DFT results

bare Cu(111), reaction [C4H7O2]* + Ru(EtCp)2 → EtCp* + [C4H7O2]Ru(EtCp)* (Ru(EtCp)2 = bis(ethylcyclopentadienyl)ruthenium) at a full inhibitor layer of butanoic acid (bound by nPrCOOH → C4H7O2* + ½ H2; 6.1 per nm²), 1.48 nm² cell, gas at 10 Pa | transition-state theory on optB88-vdW//r²SCAN+rVV10 (remark: not checked against measurements; a surface atom is drawn up, over an unknown barrier; from a constrained structure, not a true saddle; with estimated vibrations) | common logarithm of the forward reaction rate coefficient (per second, from the adsorbed state) at 250 °C -53.2